rev-vdW-DF2 gives Mo(C2H5)Cl3* + H* → MoCl3* + C2H6* on Mo(110) (remark: this method missed its lab check; a bond is so stretched that an adsorbate may be little more than its pieces; further bonds break past the saddle; the top lies below the separated reactants or products) an activation barrier from the separately adsorbed reactants of 0.98 eV. r²SCAN+rVV10//rev-vdW-DF2 gives the reaction Rh(MeCp)(chd)* + O* → Rh(chd)* + cyclo[C(CH3)(O)CHCHCHCH]* on Rh(211) (chd: 1,3-cyclohexadiene) (remark: the same calculation in rev-vdW-DF2 missed its lab check; the barrier may be too low, as DFT didn't follow the whole path; only an estimate, as no saddle converged; the slab's lower magnetic state isn't used) an activation barrier from the separately adsorbed reactants of 1.23 eV. optB88-vdW//rev-vdW-DF2 predicts that BH3* + F* → BH2* + HF* on Ir(111) (remark: the same calculation in rev-vdW-DF2 missed its lab check) has an activation barrier from the separately adsorbed reactants of 0.53 eV. optB88-vdW//rev-vdW-DF2 gives CH3C(CH)CHC(CH2)CH3* + O* → CH3C(CH)CHC(CH)CH3* + OH* on Ru(10-15) (remark: the same calculation in rev-vdW-DF2 missed its lab check) an activation barrier from the separately adsorbed reactants of 1.49 eV.